Relaxed structures from a DFT study of a C dangling bond (backed by three Si) near the interface of SiO2 on the polar faces of 4H-SiC

They can include metastable forms and reference structures, such as a clean host or a free molecule. Learned potentials proposed many of the starting structures, and made any amorphous part.

A reaction's end (C91H11NO63Si120), relaxed in r2SCAN:
286
Lattice="11.0972 0 0 -0.4268 11.089 0 -0.8096 0.6209 25.9901" pbc="T T T"
C 4.058 4.596 0.503
C 4.961 1.603 0.661
C 0.976 5.25 0.731
C 6.162 6.812 0.701
C 3.171 7.563 0.66
C 8.276 8.987 0.699
C 10.867 0.066 0.768
C 7.968 1.003 0.768
C 1.91 2.325 0.822
C 10.032 2.998 0.782
C 7.041 3.847 0.791
C 9.191 6.023 0.805
C 0.191 8.245 0.813
C 5.312 9.769 0.776
C 2.336 10.507 0.772
Si 3.635 2.854 1.249
Si 2.755 5.799 1.193
Si 5.739 5.084 1.298
Si 7.859 7.278 1.348
Si 4.883 8.038 1.335
Si 7.039 10.28 1.278
Si 1.478 0.616 1.399
Si 6.61 2.139 1.382
Si 0.626 3.522 1.391
Si 8.752 4.272 1.388
Si -0.218 6.538 1.435
Si 1.902 8.77 1.361
Si 9.989 9.456 1.381
Si 4.051 11.003 1.364
Si 9.65 1.319 1.504
C 2.755 5.8 3.141
C 3.637 2.864 3.181
C 5.733 5.074 3.2
C 7.882 7.282 3.233
C 4.886 8.035 3.22
C 1.911 8.765 3.245
C 7.04 10.275 3.197
C 4.046 11 3.245
C 1.477 0.62 3.279
C 9.614 1.35 3.339
C 6.604 2.119 3.26
C 0.625 3.572 3.274
C 8.746 4.319 3.263
C -0.216 6.533 3.29
C 10.005 9.483 3.264
Si 2.348 4.085 3.833
Si 4.455 6.304 3.83
Si 6.598 8.535 3.84
Si 6.179 0.394 3.871
Si 3.194 1.142 3.864
Si 0.222 1.857 3.929
Si 8.311 2.597 3.899
Si 5.318 3.354 3.86
Si 10.453 4.807 3.898
Si 7.445 5.558 3.855
Si 1.501 7.033 3.859
Si 9.587 7.767 3.891
Si 3.614 9.271 3.87
Si 0.625 9.987 3.893
Si 8.734 10.715 3.904
C 2.349 4.095 5.745
C 7.448 5.567 5.749
C 4.459 6.315 5.735
C 6.596 8.537 5.741
C 6.177 0.389 5.764
C 3.192 1.144 5.768
C 0.208 1.868 5.804
C 8.306 2.604 5.779
C 5.321 3.354 5.758
C 10.449 4.822 5.778
C 1.498 7.043 5.755
C 9.59 7.778 5.775
C 3.614 9.276 5.766
C 0.626 9.998 5.786
C 8.73 10.726 5.786
Si 1.489 0.64 6.412
Si 9.587 1.368 6.395
Si 6.593 2.112 6.387
Si 3.62 2.865 6.396
Si 0.646 3.601 6.39
Si 8.734 4.335 6.381
Si 5.736 5.086 6.37
Si 2.768 5.816 6.39
Si -0.212 6.551 6.38
Si 7.87 7.3 6.369
Si 4.891 8.04 6.377
Si 1.913 8.77 6.397
Si 10.015 9.503 6.408
Si 7.022 10.25 6.403
Si 4.043 10.999 6.398
C 7.867 7.315 8.246
C 1.484 0.652 8.301
C 9.582 1.373 8.268
C 6.587 2.109 8.27
C 3.619 2.867 8.295
C 0.649 3.61 8.268
C 8.735 4.341 8.258
C 5.732 5.095 8.254
C 2.764 5.824 8.289
C -0.209 6.564 8.257
C 4.892 8.046 8.273
C 1.912 8.779 8.288
C 10.015 9.516 8.292
C 7.02 10.261 8.295
C 4.039 11.003 8.295
Si 6.997 3.842 8.848
Si 9.166 6.099 8.839
Si 7.879 0.901 8.925
Si 4.888 1.635 8.948
Si 1.914 2.384 8.934
Si 10.043 3.091 8.86
Si 4.038 4.592 8.926
Si 1.056 5.331 8.92
Si 6.169 6.816 8.899
Si 3.193 7.55 8.925
Si 0.203 8.284 8.913
Si 8.301 9.029 8.914
Si 5.313 9.768 8.93
Si 2.336 10.506 8.926
Si -0.659 11.249 8.918
C 10.053 3.088 10.72
C 6.987 3.84 10.699
C 9.164 6.113 10.689
C 7.881 0.914 10.835
C 1.91 2.4 10.841
C 4.041 4.601 10.834
C 1.052 5.336 10.831
C 6.169 6.823 10.798
C 3.196 7.561 10.831
C 0.197 8.287 10.805
C 8.299 9.037 10.811
C 5.312 9.776 10.834
C 2.33 10.515 10.814
C -0.665 11.265 10.811
C 4.883 1.642 10.877
Si 8.735 4.347 11.115
Si 1.475 0.667 11.423
Si 5.774 5.086 11.401
Si -0.257 6.555 11.415
Si 7.884 7.293 11.407
Si 1.899 8.793 11.434
Si 10.017 9.535 11.412
Si 9.59 1.42 11.461
Si 6.609 2.157 11.463
Si 3.604 2.893 11.51
Si 0.606 3.614 11.466
Si 2.765 5.838 11.46
Si 4.904 8.055 11.474
Si 7.022 10.273 11.45
Si 4.024 10.991 11.489
C 8.74 4.339 12.838
C 1.478 0.675 13.281
C 5.815 5.081 13.282
C -0.287 6.536 13.322
C 7.901 7.272 13.309
C 1.879 8.797 13.312
C 10.017 9.558 13.283
C 7.02 10.281 13.338
C 9.587 1.456 13.435
C 6.62 2.176 13.398
C 0.566 3.625 13.418
C 2.782 5.86 13.361
C 4.919 8.058 13.417
C 4.019 10.98 13.41
C 3.584 2.919 13.475
Si 7.637 5.437 13.815
Si 8.357 2.879 13.895
Si 10.196 4.792 13.867
Si 4.55 6.303 13.923
Si 1.422 7.072 13.911
Si 9.594 7.819 13.879
Si 0.618 10.046 13.908
Si 8.729 10.786 13.932
Si 6.167 0.428 13.974
Si 3.164 1.146 13.977
Si 0.228 1.875 14.002
Si 5.348 3.415 13.976
Si 2.248 4.198 14.043
Si 6.66 8.531 13.981
Si 3.558 9.221 14.048
C 8.721 4.407 15.161
H 1.269 7.147 15.358
O 9.527 7.974 15.513
O 6.039 0.433 15.591
O 2.959 1.028 15.611
O 5.51 3.64 15.609
O 4.768 6.18 15.554
O 6.982 8.592 15.616
O 0.669 10.218 15.557
O 8.731 10.556 15.565
O 0.432 1.669 15.665
O 1.992 4.507 15.655
O 3.336 8.968 15.672
Si 8.478 9.052 16.145
Si 1.53 0.555 16.241
H 8.7 4.449 16.245
Si 5.173 4.936 16.519
Si 6.201 0.783 17.144
H 10.417 1.837 17.078
Si 2.395 5.171 17.082
O 2.445 6.786 17.109
Si 3.085 8.281 17.134
O 7.454 1.787 17.288
O 3.868 4.591 17.412
O 6.249 5.347 17.644
O 4.881 1.536 17.726
O 8.729 9.08 17.716
O 1.644 0.442 17.846
O 4.542 8.21 17.821
O 10.031 1.657 17.948
O 6.029 10.461 17.906
O 2.111 9.148 18.098
Si 8.592 2.234 18.341
O 1.48 4.615 18.291
O 8.626 3.865 18.391
O 8.901 6.592 18.594
Si 5.552 9.119 18.679
Si 8.378 8.089 18.939
Si 1.498 10.369 18.972
Si 4.57 2.277 19.137
O 6.772 8.148 19.087
Si 5.85 5.114 19.238
O 3.009 2.664 19.297
Si 8.638 5.175 19.342
O 5.492 3.552 19.414
Si 1.905 3.782 19.624
H 4.791 5.998 19.711
O 0.101 10.036 19.701
O 8.186 1.584 19.769
O 4.831 9.591 20.033
O 7.21 5.335 20.087
O 0.567 3.071 20.19
O 2.519 10.754 20.192
O 5.008 1.216 20.264
O 9.054 8.66 20.28
O 9.781 4.962 20.437
Si 4.073 10.841 20.699
O 2.458 4.806 20.791
Si -1.003 9.761 20.848
Si -0.532 3.766 21.164
Si 8.719 1.29 21.262
O 9.303 11.107 21.285
O 9.566 2.621 21.7
O 1.139 6.958 21.715
Si 1.686 5.47 22.057
O 7.417 1.011 22.197
O -0.311 9.107 22.163
O 0.323 4.598 22.266
O 4.546 10.796 22.25
Si 0.16 7.702 22.784
Si 5.702 11.61 23.071
O 9.963 6.781 23.184
H 0.719 2.039 23.319
O 2.551 5.565 23.432
H 1.853 3.158 23.594
O 5.4 1.729 23.833
H 0.294 3.518 23.792
N 0.976 2.797 23.934
O 8.887 4.401 24.096
O 1.058 7.832 24.13
O 3.898 3.632 24.208
O 2.901 1.28 24.336
O 9.634 1.894 24.277
O 5.098 5.891 24.321
O 3.89 8.032 24.286
O 6.632 8.223 24.277
O 2.343 9.954 24.334
O 8.747 10.266 24.348
O 6.214 10.671 24.275
O 0.029 11.187 24.357
Si 9.603 5.85 24.46
Si 3.642 5.152 24.584
Si 4.167 2.161 24.768
Si 5.312 7.432 24.827
Si 2.405 8.431 24.805
Si 7.312 9.633 24.832
Si 1.545 11.204 24.923
Si 9.641 11.544 24.897
Si 8.791 3.061 25.05
O -0.092 5.618 25.287
O 8.542 6.718 25.34
O 7.421 2.131 25.373
H 1.035 2.888 25.693
H 6.255 4.444 25.687
H -0.635 8.822 25.708
H 4.466 10.398 25.672

A reaction's end (C91H11NO63Si120), relaxed in r2SCAN:
286
Lattice="11.0972 0 0 -0.4268 11.089 0 -0.8096 0.6209 25.9901" pbc="T T T"
C 4.055 4.625 0.504
C 4.937 1.624 0.647
C 3.161 7.602 0.635
C 10.844 0.102 0.739
C 7.953 1.036 0.75
C 1.878 2.399 0.723
C 6.154 6.846 0.7
C 8.267 9.012 0.7
C 10.013 3.032 0.778
C 7.026 3.877 0.788
C 0.957 5.296 0.75
C 9.171 6.051 0.816
C 0.178 8.275 0.802
C 5.298 9.801 0.773
C 2.314 10.545 0.752
Si 3.629 2.892 1.239
Si 2.746 5.838 1.185
Si 5.733 5.116 1.298
Si 4.872 8.07 1.328
Si 1.89 8.804 1.344
Si 7.028 10.311 1.265
Si 1.449 0.659 1.359
Si 6.594 2.165 1.365
Si 0.588 3.566 1.416
Si 8.734 4.298 1.39
Si -0.237 6.578 1.446
Si 7.846 7.309 1.357
Si 9.977 9.491 1.367
Si 4.032 11.031 1.357
Si 9.631 1.352 1.491
C 2.746 5.833 3.134
C 1.468 0.666 3.248
C 6.59 2.144 3.248
C 3.619 2.89 3.169
C 5.724 5.103 3.2
C 7.87 7.312 3.239
C 4.874 8.063 3.215
C 1.901 8.796 3.231
C 7.03 10.304 3.189
C 4.032 11.027 3.237
C 9.602 1.379 3.329
C 0.614 3.607 3.281
C 8.733 4.346 3.265
C -0.233 6.567 3.296
C 9.997 9.516 3.253
Si 2.341 4.117 3.83
Si 4.446 6.334 3.828
Si 6.587 8.565 3.837
Si 6.168 0.42 3.863
Si 3.183 1.17 3.854
Si 0.208 1.887 3.922
Si 8.297 2.623 3.894
Si 5.307 3.38 3.851
Si 10.437 4.84 3.902
Si 7.435 5.585 3.857
Si 1.491 7.065 3.854
Si 9.576 7.802 3.892
Si 3.604 9.299 3.863
Si 0.616 10.022 3.874
Si 8.723 10.744 3.896
C 2.343 4.12 5.74
C 7.441 5.59 5.75
C 4.453 6.338 5.732
C 6.588 8.56 5.738
C 6.168 0.411 5.756
C 3.183 1.167 5.759
C 0.201 1.891 5.797
C 8.297 2.626 5.775
C 5.312 3.376 5.751
C 10.441 4.846 5.778
C 1.491 7.068 5.75
C 9.582 7.805 5.774
C 3.606 9.298 5.76
C 0.62 10.026 5.772
C 8.723 10.75 5.779
Si 1.482 0.664 6.406
Si 9.579 1.39 6.391
Si 6.586 2.132 6.382
Si 3.613 2.887 6.391
Si 0.639 3.624 6.387
Si 8.726 4.356 6.38
Si 5.729 5.107 6.367
Si 2.762 5.84 6.387
Si -0.218 6.575 6.378
Si 7.863 7.323 6.367
Si 4.883 8.063 6.375
Si 1.906 8.794 6.391
Si 10.01 9.529 6.402
Si 7.014 10.273 6.399
Si 4.036 11.021 6.393
C 7.863 7.331 8.244
C 1.481 0.669 8.296
C 9.579 1.39 8.264
C 6.583 2.125 8.266
C 3.615 2.884 8.291
C 0.645 3.627 8.265
C 8.732 4.356 8.257
C 5.728 5.111 8.251
C 2.76 5.841 8.286
C -0.212 6.581 8.254
C 4.887 8.063 8.271
C 1.908 8.796 8.283
C 10.013 9.535 8.287
C 7.016 10.278 8.291
C 4.036 11.019 8.29
Si 6.994 3.857 8.846
Si 9.163 6.114 8.836
Si 7.876 0.917 8.923
Si 4.884 1.651 8.945
Si 1.911 2.4 8.931
Si 10.04 3.106 8.859
Si 4.035 4.608 8.925
Si 1.054 5.346 8.918
Si 6.165 6.831 8.896
Si 3.19 7.566 8.923
Si 0.199 8.301 8.909
Si 8.298 9.045 8.911
Si 5.31 9.783 8.928
Si 2.333 10.522 8.922
Si -0.662 11.265 8.916
C 10.053 3.096 10.721
C 6.988 3.85 10.698
C 9.164 6.121 10.686
C 7.881 0.923 10.834
C 1.91 2.41 10.838
C 4.041 4.611 10.832
C 1.054 5.345 10.829
C 6.169 6.831 10.794
C 3.196 7.57 10.829
C 0.197 8.297 10.8
C 8.299 9.046 10.807
C 5.313 9.785 10.833
C 2.33 10.525 10.811
C -0.665 11.276 10.808
C 4.883 1.651 10.874
Si 8.735 4.356 11.116
Si 1.475 0.676 11.421
Si 5.774 5.094 11.401
Si -0.255 6.563 11.41
Si 7.884 7.301 11.402
Si 1.9 8.801 11.431
Si 10.017 9.544 11.409
Si 9.59 1.427 11.463
Si 6.609 2.165 11.461
Si 3.604 2.902 11.508
Si 0.607 3.623 11.467
Si 2.768 5.846 11.465
Si 4.905 8.062 11.474
Si 7.023 10.281 11.452
Si 4.025 11 11.488
C 8.743 4.341 12.841
C 1.481 0.679 13.278
C 5.82 5.083 13.281
C -0.281 6.537 13.313
C 7.904 7.274 13.3
C 1.883 8.8 13.307
C 10.021 9.562 13.28
C 7.025 10.283 13.341
C 9.589 1.456 13.443
C 6.625 2.179 13.394
C 0.57 3.629 13.421
C 2.788 5.863 13.371
C 4.924 8.058 13.417
C 4.025 10.984 13.409
C 3.588 2.922 13.471
Si 7.64 5.441 13.815
Si 8.36 2.882 13.898
Si 10.2 4.796 13.868
Si 4.56 6.302 13.935
Si 1.425 7.076 13.911
Si 9.6 7.819 13.865
Si 0.622 10.048 13.902
Si 8.734 10.782 13.943
Si 6.173 0.432 13.977
Si 3.169 1.149 13.974
Si 0.231 1.877 14.006
Si 5.353 3.414 13.973
Si 2.254 4.197 14.05
Si 6.667 8.531 13.981
Si 3.563 9.222 14.042
C 8.723 4.41 15.166
H 1.263 7.152 15.358
O 9.542 7.955 15.497
O 0.676 10.218 15.549
O 6.056 0.443 15.593
O 2.966 1.03 15.607
O 5.52 3.625 15.606
O 4.806 6.169 15.565
O 6.994 8.574 15.615
O 8.739 10.531 15.577
O 0.439 1.667 15.668
O 2.006 4.484 15.666
O 3.343 8.959 15.662
Si 8.493 9.021 16.147
Si 1.54 0.551 16.237
H 8.703 4.451 16.252
Si 5.201 4.917 16.53
H 10.408 1.769 17.087
Si 2.419 5.146 17.095
O 2.471 6.76 17.089
Si 3.095 8.259 17.119
Si 6.229 0.764 17.153
O 7.451 1.808 17.31
O 3.894 4.572 17.417
O 6.29 5.287 17.659
O 8.77 8.981 17.714
O 4.892 1.465 17.762
O 4.55 8.206 17.807
O 1.235 11.51 17.838
O 10.02 1.541 17.944
O 6.098 10.424 17.873
O 2.088 9.104 18.065
O 1.512 4.611 18.319
Si 8.612 2.164 18.38
O 8.734 3.785 18.53
Si 5.599 9.087 18.649
O 8.959 6.495 18.69
Si 8.406 8.001 18.943
Si 1.493 10.325 18.945
O 6.794 8.076 19.046
Si 4.561 2.23 19.157
O 2.996 2.617 19.283
Si 5.891 5.054 19.255
O 5.494 3.5 19.422
Si 8.709 5.096 19.485
Si 1.893 3.733 19.639
H 4.839 5.953 19.72
O 0.085 10.019 19.665
O 8.164 1.446 19.761
O 4.898 9.577 20.006
O 7.235 5.252 20.138
O 0.522 3.048 20.156
O 2.538 10.66 20.158
O 4.969 1.185 20.312
O 9.063 8.595 20.28
O 9.805 4.909 20.65
Si 4.081 10.778 20.686
Si -0.994 9.702 20.826
O 2.45 4.68 20.863
Si 8.683 1.178 21.264
Si -0.51 3.631 21.271
O 9.265 10.998 21.31
H 1.561 1.049 21.6
O 9.533 2.498 21.684
O 1.034 6.711 21.744
O -0.236 9.033 22.094
O 7.365 0.935 22.188
H 1.068 1.005 22.151
Si 1.662 5.271 22.157
O 4.528 10.69 22.245
O 0.431 4.227 22.477
Si 0.167 7.63 22.76
Si 5.657 11.536 23.067
O 9.93 6.792 23.192
O 2.534 5.531 23.499
O 5.295 1.614 23.829
O 8.87 4.432 24.096
O 1.114 7.871 24.057
O 9.572 1.897 24.208
O 4.031 3.669 24.21
O 2.73 1.452 24.335
O 5.091 5.944 24.32
O 3.913 8.111 24.273
O 6.646 8.236 24.266
O 2.365 10.038 24.324
O 8.749 10.27 24.341
O 6.204 10.665 24.302
O 0.008 11.258 24.331
Si 9.547 5.887 24.471
Si 3.668 5.16 24.607
H 1.385 2.664 24.652
Si 4.121 2.18 24.753
Si 5.314 7.475 24.823
Si 2.421 8.494 24.772
Si 7.32 9.638 24.833
Si 1.512 11.254 24.902
Si 9.613 11.584 24.86
Si 8.809 3.082 25.031
H 0.782 4.149 24.977
N 0.783 3.183 25.272
O -0.137 5.793 25.302
O 8.465 6.728 25.348
O 7.404 2.173 25.359
H 6.25 4.477 25.684
H -0.652 8.841 25.698
H 4.457 10.429 25.67

A reaction's end (C91H11NO63Si120), relaxed in r2SCAN:
286
Lattice="11.0972 0 0 -0.4268 11.089 0 -0.8096 0.6209 25.9901" pbc="T T T"
C 4.063 4.626 0.507
C 3.174 7.615 0.631
C 7.965 1.033 0.738
C 4.94 1.63 0.666
C 0.976 5.293 0.731
C 6.161 6.854 0.701
C 8.277 9.018 0.703
C 10.848 0.104 0.775
C 1.889 2.373 0.765
C 10.018 3.043 0.786
C 7.038 3.881 0.779
C 9.187 6.058 0.816
C 0.186 8.281 0.805
C 5.307 9.809 0.787
C 2.323 10.548 0.77
Si 3.629 2.891 1.241
Si 2.757 5.845 1.173
Si 5.741 5.121 1.294
Si 4.88 8.077 1.334
Si 1.899 8.809 1.347
Si 7.036 10.313 1.273
Si 1.463 0.65 1.383
Si 6.603 2.168 1.355
Si 0.61 3.571 1.387
Si 8.742 4.309 1.391
Si -0.222 6.577 1.436
Si 7.856 7.312 1.352
Si 9.984 9.49 1.381
Si 4.037 11.034 1.37
Si 9.635 1.358 1.5
C 2.755 5.836 3.128
C 6.601 2.145 3.24
C 3.624 2.892 3.167
C 5.732 5.104 3.195
C 7.879 7.312 3.235
C 4.882 8.065 3.218
C 1.909 8.796 3.236
C 7.038 10.305 3.193
C 4.04 11.029 3.247
C 1.472 0.661 3.263
C 9.605 1.382 3.334
C 0.623 3.602 3.265
C 8.74 4.349 3.264
C -0.218 6.565 3.289
C 10.003 9.513 3.262
Si 5.314 3.38 3.844
Si 2.345 4.119 3.824
Si 4.453 6.334 3.824
Si 6.596 8.564 3.837
Si 6.176 0.422 3.864
Si 3.188 1.171 3.859
Si 0.214 1.889 3.922
Si 8.303 2.627 3.894
Si 10.449 4.837 3.893
Si 7.442 5.587 3.855
Si 1.501 7.065 3.853
Si 9.586 7.797 3.89
Si 3.611 9.299 3.867
Si 0.623 10.019 3.882
Si 8.73 10.744 3.9
C 5.318 3.376 5.745
C 2.347 4.12 5.736
C 7.446 5.591 5.747
C 4.458 6.338 5.729
C 1.498 7.068 5.75
C 6.595 8.56 5.737
C 6.175 0.412 5.756
C 3.188 1.168 5.762
C 0.205 1.892 5.797
C 8.302 2.627 5.774
C 10.447 4.845 5.772
C 9.589 7.802 5.772
C 3.612 9.298 5.762
C 0.626 10.024 5.777
C 8.729 10.75 5.781
Si 1.486 0.664 6.406
Si 9.584 1.391 6.389
Si 6.591 2.133 6.38
Si 3.617 2.888 6.388
Si 0.644 3.624 6.384
Si 8.732 4.357 6.376
Si 5.734 5.107 6.363
Si 2.767 5.84 6.384
Si -0.212 6.574 6.375
Si 7.869 7.323 6.365
Si 4.889 8.062 6.373
Si 1.912 8.793 6.392
Si 10.015 9.527 6.402
Si 7.02 10.273 6.398
Si 4.042 11.021 6.392
C 5.732 5.11 8.247
C 7.867 7.331 8.242
C 1.484 0.669 8.295
C 9.582 1.39 8.261
C 6.587 2.126 8.263
C 3.619 2.885 8.287
C 0.649 3.627 8.262
C 8.736 4.357 8.252
C 2.764 5.84 8.283
C -0.208 6.58 8.251
C 4.892 8.062 8.269
C 1.912 8.795 8.283
C 10.016 9.534 8.286
C 7.019 10.278 8.29
C 4.04 11.019 8.289
Si 6.998 3.858 8.842
Si 9.167 6.114 8.833
Si 7.879 0.916 8.919
Si 4.888 1.651 8.941
Si 1.915 2.4 8.928
Si 10.044 3.106 8.855
Si 4.039 4.608 8.921
Si 1.058 5.346 8.915
Si 6.169 6.83 8.893
Si 3.194 7.565 8.92
Si 0.203 8.3 8.907
Si 8.301 9.045 8.909
Si 5.314 9.783 8.926
Si 2.337 10.522 8.92
Si -0.659 11.265 8.913
C 10.055 3.096 10.716
C 6.99 3.85 10.693
C 9.167 6.121 10.683
C 7.883 0.923 10.83
C 1.912 2.41 10.833
C 4.043 4.61 10.829
C 1.056 5.344 10.825
C 6.171 6.831 10.791
C 3.198 7.569 10.827
C 0.198 8.296 10.797
C 8.299 9.046 10.805
C 5.314 9.785 10.831
C 2.332 10.525 10.808
C -0.663 11.275 10.804
C 4.886 1.652 10.87
Si 8.737 4.356 11.112
Si 1.477 0.677 11.416
Si 5.777 5.093 11.396
Si -0.253 6.563 11.406
Si 7.886 7.301 11.399
Si 1.902 8.8 11.426
Si 10.018 9.544 11.405
Si 9.591 1.427 11.458
Si 6.612 2.165 11.454
Si 3.606 2.901 11.503
Si 0.608 3.622 11.461
Si 2.77 5.846 11.461
Si 4.907 8.061 11.47
Si 7.024 10.281 11.45
Si 4.027 11 11.484
C 8.744 4.342 12.837
C 1.481 0.68 13.273
C 5.821 5.082 13.276
C -0.28 6.536 13.309
C 7.905 7.274 13.298
C 1.884 8.799 13.301
C 10.02 9.561 13.274
C 7.023 10.285 13.342
C 9.588 1.456 13.437
C 6.626 2.179 13.383
C 0.568 3.627 13.413
C 2.789 5.862 13.369
C 4.926 8.057 13.414
C 4.025 10.985 13.405
C 3.588 2.921 13.465
Si 7.641 5.441 13.812
Si 8.36 2.881 13.892
Si 10.201 4.795 13.863
Si 4.561 6.3 13.932
Si 1.425 7.076 13.907
Si 9.601 7.818 13.86
Si 0.622 10.048 13.892
Si 8.734 10.783 13.939
Si 6.171 0.438 13.973
Si 3.167 1.149 13.97
Si 0.229 1.877 14
Si 5.354 3.412 13.963
Si 2.251 4.194 14.04
Si 6.667 8.531 13.979
Si 3.565 9.222 14.033
C 8.724 4.407 15.162
H 1.258 7.157 15.353
O 9.543 7.955 15.491
O 0.672 10.217 15.537
O 6.042 0.483 15.589
O 2.959 1.034 15.603
O 5.526 3.613 15.596
O 4.811 6.16 15.561
O 6.996 8.574 15.614
O 8.741 10.533 15.573
O 0.427 1.664 15.664
O 1.989 4.473 15.655
O 3.351 8.961 15.652
Si 8.497 9.022 16.143
Si 1.53 0.549 16.227
H 8.705 4.448 16.249
Si 5.194 4.899 16.52
H 10.37 1.759 17.102
Si 2.415 5.136 17.076
O 2.501 6.743 17.054
Si 3.07 8.258 17.101
Si 6.209 0.784 17.154
O 7.42 1.838 17.332
O 3.881 4.538 17.393
O 6.269 5.272 17.66
O 8.787 8.982 17.707
O 4.867 1.455 17.788
O 4.494 8.261 17.849
O 6.105 10.432 17.837
O 1.22 11.497 17.827
O 9.985 1.545 17.964
O 1.977 9.051 17.991
O 1.499 4.644 18.311
Si 8.582 2.179 18.405
O 8.712 3.796 18.569
Si 5.606 9.111 18.637
O 8.945 6.499 18.713
Si 8.4 8.012 18.937
Si 1.47 10.284 18.905
O 6.787 8.07 18.993
Si 4.501 2.237 19.167
O 2.928 2.621 19.269
Si 5.838 5.061 19.25
O 5.428 3.511 19.439
Si 8.657 5.113 19.514
Si 1.842 3.757 19.632
H 4.783 5.971 19.685
O 0.072 10.037 19.669
O 8.13 1.461 19.788
O 5.006 9.633 20.028
O 0.431 3.125 20.118
O 7.173 5.271 20.14
O 2.587 10.558 20.053
O 9.035 8.624 20.277
O 4.877 1.214 20.354
O 9.713 4.935 20.718
Si 4.077 10.767 20.677
Si 10.092 9.714 20.833
O 2.418 4.662 20.877
H 1.206 1.152 21.003
Si 8.651 1.18 21.287
Si -0.568 3.662 21.291
O 9.253 11.014 21.317
O 9.511 2.494 21.723
O 1.05 6.714 21.759
N 1.614 1.072 21.924
H 2.483 1.594 21.893
O -0.256 9.027 22.09
O 7.336 0.939 22.224
Si 1.644 5.261 22.178
O 4.499 10.672 22.241
O 0.395 4.233 22.488
H 1.01 1.589 22.55
Si 0.19 7.647 22.768
Si 5.61 11.518 23.081
O 9.969 6.793 23.213
O 2.53 5.505 23.51
O 5.21 1.56 23.857
O 8.847 4.448 24.1
O 1.143 7.924 24.054
O 4.1 3.691 24.229
O 9.785 2.021 24.321
O 5.083 5.976 24.314
O 3.937 8.163 24.27
O 6.68 8.235 24.282
O 8.7 10.373 24.337
O 6.153 10.639 24.311
O 2.612 1.594 24.434
O 2.415 10.114 24.356
O -0.007 11.196 24.388
Si 9.597 5.869 24.477
Si 3.677 5.17 24.611
Si 4.077 2.203 24.782
Si 5.324 7.501 24.823
Si 2.448 8.556 24.772
Si 7.312 9.661 24.84
Si 1.505 11.302 24.915
Si 9.627 11.612 24.907
Si 8.812 3.111 25.049
O 7.46 2.127 25.328
O -0.086 5.657 25.29
O 8.549 6.75 25.357
H 1 3.006 25.661
H 6.26 4.487 25.674
H -0.641 8.858 25.7
H 4.462 10.443 25.684
